LiBa4Ge2ON5 (P-1); Meep, on r2SCAN with the gap of HSE06; extinction ratio of the wire-grid polariser at a wavelength of 193 nm: 49.0 dB